We ran r2SCAN meta-GGA on BaTa2F11 [Ibam] and found that its principal EFG component Vzz at the Ba site is -5.05 ×10²¹ V/m², its η of the EFG at Ba is 0.93, its magnitude of the Ba quadrupole coupling constant is 28.8 MHz, its highest ν_NQR(Ba) is 16.4 MHz, its principal EFG component Vzz at the Ta site is 26.8 ×10²¹ V/m² and its η of the EFG at Ta is 0.78.

We ran r2SCAN meta-GGA on Ba2LaTaO6 [Fm-3m] and found that its principal EFG component Vzz at the Ba site is 0.00 ×10²¹ V/m², its principal EFG component Vzz at the La site is 0.00 ×10²¹ V/m², its principal EFG component Vzz at the Ta site is 0.00 ×10²¹ V/m², its principal EFG component Vzz at the O site is -2.07 ×10²¹ V/m², its η of the EFG at O is 0.00 and its magnitude of the O quadrupole coupling constant is 1.28 MHz.